First-principles data

GGA-PBEsol gives the (010) Sb4Te5Se surface (space group Cm) (film 8.5 angstroms in thickness) a surface energy of 0.4 J/m2. GGA-PBE predicts that the (110) NbC surface (space group F-43m) (film 10.2 angstroms in thickness) (remark: doubtful: it includes the strain energy of another functional's geometry) has a surface energy of 2.0 J/m2. Experiment gives NbC (Fm-3m) a mean surface energy of 2.35 J/m². GGA-PBE gives the (11-20) MgCdS2 surface (space group R-3m) (film 3.8 angstroms in thickness) a surface energy of 0.5 J/m2. vdW-DF-cx gives the (10-10) Pt2Al3 surface (space group P-3m1) (film 3.6 angstroms in thickness) (remark: doubtful: it includes the strain energy of another functional's geometry) a surface energy of 2.3 J/m2. GGA-PBE predicts that the (111) face-centered cubic Pd surface (film 9.1 angstroms in thickness) has a surface energy of 1.3 J/m2. When Pd (fcc, Fm-3m) is measured, the mean surface energy is 2.1 J/m². GGA-PBEsol predicts that the (11-20) HgSnN2 surface (space group R3m) (film 3.6 angstroms in thickness) has a surface energy of 0.7 J/m2. RPBE predicts that the (100) YNi2B2C surface (space group I4/mmm) (film 7.1 angstroms in thickness) (remark: doubtful: it includes the strain energy of another functional's geometry) has a surface energy of 2.1 J/m2. GGA-PBEsol gives the (010) CaLa5 surface (space group C2/m) (film 5.6 angstroms in thickness) a surface energy of 1.1 J/m2. LDA predicts that the (110) surface of B2 AlNi (space group Pm-3m) (16.4 Å film) (remark: doubtful: it includes the strain energy of another functional's geometry) has a surface energy of 2.1 J/m2. LDA gives the (10-10) NiZnSn2 surface (space group P-3m1) (film 11.0 angstroms in thickness) a surface energy of 1.0 J/m2. GGA-PBEsol predicts that the (110) surface of RbNaF2 (space group P4/mmm) (10.6 Å film) has a surface energy of 0.0 J/m2. GGA-PBE gives the (110) HgZnO2 surface (space group Cmmm) (film 6.1 angstroms in thickness) a surface energy of 0.2 J/m2. r²SCAN+rVV10 gives the (001) rock-salt YSb surface (film 18.4 angstroms in thickness) (remark: doubtful: it includes the strain energy of another functional's geometry) a surface energy of 0.7 J/m2. GGA-PBEsol predicts that the (110) Ni2GeSi surface (space group Pmm2) (film 6.8 angstroms in thickness) has a surface energy of 1.0 J/m2. GGA-PBEsol gives the (100) Ge2Si5C surface (space group I-4) (film 5.3 angstroms in thickness) (remark: doubtful: it includes the strain energy of another functional's geometry) a surface energy of 1.1 J/m2. GGA-PBEsol gives the (010) surface of Hf3O8 (space group Cmmm) (11.2 Å film) (remark: doubtful: it includes the strain energy of another functional's geometry) a surface energy of 0.9 J/m2.